DFT results

When F substituting for O in GeCu2O4 (C2/c) (1 in 16) is calculated with mBEEF (remark: doubtful), the net spin moment of the cell is 0.022 μB and the largest spin moment on one atom is 0.666 μB.